compound & symmetry & system & theory & remark & surface energy [J/m²] & experimental value \\
\hline
(001)-oriented rutile magnesium fluoride surface & - & 4.5 Å film & PET-MAD-S 1.6 (machine-learned potential) & - & 1.27 & - \\
(001)-oriented hafnium oxysulfide surface & P2$_1$3 & 11.3 Å film & MACE-MPA-0 (machine-learned potential) & - & 1.38 & - \\
(001)-oriented δ-hafnium mononitride surface & - & 4.5 Å film & PBEsol & doubtful: it includes the strain energy of another functional's geometry & 1.93 & - \\
(0001)-oriented intermetallic WCoAl surface & P3$_1$12 & 10.7 Å film & r²SCAN & doubtful: it includes the strain energy of another functional's geometry & 1.84 & - \\
(100)-oriented Si$_4$C surface & I$\bar{4}$m2 & 5.3 Å film & LDA & doubtful: it includes the strain energy of another functional's geometry & 1.53 & - \\
(111)-oriented antifluorite diberyllium boride surface & - & 15.8 Å film & PBE & - & 1.86 & - \\
indium aluminum arsenide (InAl$_2$As$_3$) & I$\bar{4}$m2 & (100)-oriented surface, 8.2 Å film & PBE+D3(BJ) & doubtful: it includes the strain energy of another functional's geometry & 0.85 & - \\
PtCu2 & P-3m1 & (11-20) surface, 6.7 Å film & EAM (force field) & - & 2.31 & - \\
(101)-oriented intermetallic NiRu surface & P4/mmm & 8.5 Å film & SevenNet-l3i5 (machine-learned potential) & - & 1.87 & - \\
SrCaSTe & R3m & (11-20) surface, 6.6 Å film & PET-OMAD-S (machine-learned potential) & - & 0.72 & - \\
TiNbCu2 & P2/m & (100) surface, 9.6 Å film & PBE & doubtful: it includes the strain energy of another functional's geometry & 2.10 & - \\
(0001)-oriented omega-phase titanium surface & - & 7.5 Å film & MEAM (force field) & - & 2.18 & Ti (phase not stated): mean surface energy 1.7 J/m² (high temperature, printed temperature unit doubtful) \\
rock-salt TiN & Fm-3m & (001) surface, 6.3 Å film & MEAM (force field) & - & 1.79 & - \\
(11$\bar{2}$0)-oriented WC-type tantalum monocarbide surface & P$\bar{6}$m2 & 6.0 Å film & PET-OMat-S (machine-learned potential) & - & 2.32 & TaC (phase not stated): mean surface energy 1.29 J/m² (1373 K) \\
(001)-oriented ordered W$_{0.5}$Mo$_{0.5}$ surface & Imma & 9.0 Å film & r²SCAN & - & 3.30 & - \\
(100)-oriented hafnium dioxide surface & Pca2$_1$ & 7.8 Å film & PBEsol & - & 1.59 & - \\
(10$\bar{1}$0)-oriented Pb$_2$CGe surface & P6$_3$mc & 7.1 Å film & PBEsol & doubtful: it includes the strain energy of another functional's geometry & 0.51 & - \\
(10$\bar{1}$0)-oriented tantalum mononitride surface & P6$_3$/mmc & 5.1 Å film & MACE-MPA-0 (machine-learned potential) & - & 1.86 & - \\
(010)-oriented intermetallic NbMo surface & Cmmm & 9.2 Å film & PBE & - & 2.42 & - \\
(11$\bar{2}$0)-oriented Ge$_3$C surface & R3m & 5.5 Å film & PBE & - & 0.65 & - \\
hafnium selenide (HfSe) & P$\bar{6}$m2 & (11$\bar{2}$0)-oriented surface, 8.7 Å film & LDA & doubtful: it includes the strain energy of another functional's geometry & 1.77 & - \\
(100)-oriented intermetallic MgPb surface & C2/m & 16.4 Å film & EAM (force field) & - & 0.42 & - \\
(11$\bar{2}$0)-oriented Ge$_2$SbAuTe$_5$ surface & P3m1 & 4.3 Å film & PBE & - & 0.09 & - \\
zirconium tungsten nitride (ZrWN$_2$) & P$\bar{6}$m2 & (11$\bar{2}$0)-oriented surface, 7.3 Å film & SevenNet-l3i5 (machine-learned potential) & - & 0.58 & - \\
HfTa & R-3m & (11-20) surface, 6.1 Å film & PET-MAD-S 1.6 (machine-learned potential) & - & 2.18 & - \\
(11$\bar{2}$0)-oriented ordered Ga$_{0.4}$Al$_{0.6}$As$_{0.8}$Sb$_{0.2}$ surface & R3m & 8.3 Å film & PBE & - & 0.56 & - \\
(001)-oriented nickel monosilicide surface & Pmmn & 9.4 Å film & r²SCAN & doubtful: it includes the strain energy of another functional's geometry & 2.05 & - \\
tantalum niobium phosphide (TaNb$_2$P$_3$) & P$\bar{6}$m2 & (11$\bar{2}$0)-oriented surface, 10.0 Å film & PBE & - & 2.40 & - \\
(0001)-oriented alpha-quartz silicon dioxide surface & P3$_1$21 & 10.9 Å film & r²SCAN & doubtful: it includes the strain energy of another functional's geometry & 2.58 & SiO2 (quartz, P3121): mean surface energy 0.78 J/m² (powder) \\
CuBiTeSe & Pmc21 & (010) surface, 4.4 Å film & PBE & - & 0.11 & - \\
(101)-oriented bismuth oxytelluride surface & I4/mmm & 3.8 Å film & r²SCAN & doubtful: it includes the strain energy of another functional's geometry & 0.39 & - \\
platinum cobalt oxide (PtCoO$_2$) & R$\bar{3}$m & (11$\bar{2}$0)-oriented surface, 8.4 Å film & PET-MAD-S 1.6 (machine-learned potential) & - & 2.14 & - \\